1. Hf2MnIr (space group No. 123): r²SCAN mean Bader charge on hafnium atoms 1.46 e, mean Bader charge on manganese atoms -1.09 e, mean Bader charge on iridium atoms -1.83 e
2. Ga2SiF6 (space group Pnnm): r²SCAN mean Bader charge on gallium atoms 0.90 e, mean Bader charge on silicon atoms 3.41 e, mean Bader charge on fluorine atoms -0.87 e
3. Sr4Mg3Ag (space group No. 123): r²SCAN mean Bader charge on strontium atoms 1.16 e, mean Bader charge on magnesium atoms -1.06 e, mean Bader charge on silver atoms -1.47 e
4. antifluorite Mg2Pb: r²SCAN mean Bader charge on magnesium atoms 1.50 e, mean Bader charge on lead atoms -3.00 e
5. Sr3LaNb3O12 (space group R3): r²SCAN mean Bader charge on strontium atoms 1.64 e, mean Bader charge on lanthanum atoms 2.19 e, mean Bader charge on niobium atoms 2.81 e, mean Bader charge on oxygen atoms -1.30 e
6. ZnHPO4·H2O (space group No. 2): r2SCAN+rVV10 mean Bader charge on zinc atoms 1.45 e, mean Bader charge on hydrogen atoms 0.65 e, mean Bader charge on phosphorus atoms 3.88 e, mean Bader charge on oxygen atoms -1.46 e
7. La3PSe2 (space group No. 15): r2SCAN+rVV10 mean Bader charge on lanthanum atoms 1.60 e, mean Bader charge on phosphorus atoms -1.89 e, mean Bader charge on selenium atoms -1.46 e
8. CsCeSnS4 (space group No. 11): r2SCAN+rVV10 mean Bader charge on cesium atoms 0.84 e, mean Bader charge on cerium atoms 1.92 e, mean Bader charge on tin atoms 1.53 e, mean Bader charge on sulfur atoms -1.07 e
9. FeCoRhIr (space group No. 47): r²SCAN mean Bader charge on iron atoms 0.77 e, mean Bader charge on cobalt atoms 0.44 e, mean Bader charge on rhodium atoms -0.43 e, mean Bader charge on iridium atoms -0.78 e
10. YMgPt2 (space group No. 123): r²SCAN mean Bader charge on yttrium atoms 1.75 e, mean Bader charge on magnesium atoms 1.61 e, mean Bader charge on platinum atoms -1.68 e
11. Sr5Ca3Te8 (space group No. 166): r2SCAN+rVV10 mean Bader charge on strontium atoms 1.48 e, mean Bader charge on calcium atoms 1.49 e, mean Bader charge on tellurium atoms -1.48 e
12. CoSbP (space group No. 14): r²SCAN mean Bader charge on cobalt atoms -0.01 e, mean Bader charge on antimony atoms 0.41 e, mean Bader charge on phosphorus atoms -0.39 e
13. BiZn2O2(PO4) (space group No. 62): r²SCAN mean Bader charge on bismuth atoms 1.93 e, mean Bader charge on zinc atoms 1.41 e, mean Bader charge on phosphorus atoms 3.87 e, mean Bader charge on oxygen atoms -1.44 e
14. Sr3Zn2Ga2 (space group No. 12): r²SCAN mean Bader charge on strontium atoms 1.31 e, mean Bader charge on zinc atoms -1.01 e, mean Bader charge on gallium atoms -0.95 e
15. Ho2Mo2C3 (space group No. 12): r²SCAN mean Bader charge on holmium atoms 1.64 e, mean Bader charge on molybdenum atoms 0.91 e, mean Bader charge on carbon atoms -1.70 e
16. NiIrZnSn (space group No. 216): r²SCAN mean Bader charge on nickel atoms -0.07 e, mean Bader charge on iridium atoms -1.21 e, mean Bader charge on zinc atoms 0.51 e, mean Bader charge on tin atoms 0.77 e
17. K3PaTi2Te6 (space group C2/m): r2SCAN+rVV10 mean Bader charge on potassium atoms 0.78 e, mean Bader charge on protactinium atoms 1.89 e, mean Bader charge on titanium atoms 1.37 e, mean Bader charge on tellurium atoms -1.16 e
18. WPd5Cu4 (space group No. 123): r²SCAN mean Bader charge on tungsten atoms 0.78 e, mean Bader charge on palladium atoms -0.34 e, mean Bader charge on copper atoms 0.23 e
19. Ba3(PSe4)(PO4) (space group No. 2): r²SCAN mean Bader charge on barium atoms 1.59 e, mean Bader charge on phosphorus atoms 2.20 e, mean Bader charge on oxygen atoms -1.59 e, mean Bader charge on selenium atoms -0.70 e
20. Ni2MnS6 (space group No. 12): r2SCAN+rVV10 mean Bader charge on nickel atoms 0.75 e, mean Bader charge on manganese atoms 1.33 e, mean Bader charge on sulfur atoms -0.47 e
21. C14H13Cl2NO2S (space group No. 2): r2SCAN+rVV10 mean Bader charge on carbon atoms 0.02 e, mean Bader charge on hydrogen atoms 0.09 e, mean Bader charge on oxygen atoms -1.38 e, mean Bader charge on nitrogen atoms -1.38 e, mean Bader charge on sulfur atoms 3.10 e, mean Bader charge on chlorine atoms -0.23 e
22. Sc3ZrSn (space group P21/m): r²SCAN mean Bader charge on scandium atoms 1.03 e, mean Bader charge on zirconium atoms -0.86 e, mean Bader charge on tin atoms -2.23 e
23. TiGe (space group No. 63): r²SCAN mean Bader charge on titanium atoms 1.26 e, mean Bader charge on germanium atoms -1.26 e
24. Co2SbAs (space group No. 59): r²SCAN mean Bader charge on cobalt atoms 0.02 e, mean Bader charge on antimony atoms 0.21 e, mean Bader charge on arsenic atoms -0.25 e
25. Y3Co6Ge5 (space group No. 59): r²SCAN mean Bader charge on yttrium atoms 1.71 e, mean Bader charge on cobalt atoms -0.30 e, mean Bader charge on germanium atoms -0.66 e
26. C12H20N2OSi (space group P21): r2SCAN+rVV10 mean Bader charge on nitrogen atoms -0.38 e, mean Bader charge on hydrogen atoms 0.02 e, mean Bader charge on silicon atoms 3.04 e, mean Bader charge on carbon atoms -0.11 e, mean Bader charge on oxygen atoms -1.43 e
27. C18H12N2O4Zn (space group P-1): r2SCAN+rVV10 mean Bader charge on nitrogen atoms -1.32 e, mean Bader charge on hydrogen atoms 0.09 e, mean Bader charge on zinc atoms 1.39 e, mean Bader charge on carbon atoms 0.29 e, mean Bader charge on oxygen atoms -1.27 e
28. Tm2NCl3 (space group C2/m): r2SCAN+rVV10 mean Bader charge on thulium atoms 2.03 e, mean Bader charge on nitrogen atoms -1.81 e, mean Bader charge on chlorine atoms -0.75 e
29. La8As3TeSe4 (space group No. 166): r2SCAN+rVV10 mean Bader charge on lanthanum atoms 1.59 e, mean Bader charge on arsenic atoms -1.81 e, mean Bader charge on tellurium atoms -1.39 e, mean Bader charge on selenium atoms -1.47 e
30. V6RhCu (space group No. 200): r²SCAN mean Bader charge on vanadium atoms 0.56 e, mean Bader charge on rhodium atoms -2.05 e, mean Bader charge on copper atoms -1.28 e
31. Na3B6O10Cl (space group No. 19): r²SCAN mean Bader charge on sodium atoms 0.90 e, mean Bader charge on boron atoms 2.44 e, mean Bader charge on oxygen atoms -1.65 e, mean Bader charge on chlorine atoms -0.86 e
32. Ag2NiTeO6 (space group P-1): r2SCAN+U mean Bader charge on silver atoms 1.00 e, mean Bader charge on nickel atoms 1.42 e, mean Bader charge on tellurium atoms 3.36 e, mean Bader charge on oxygen atoms -1.13 e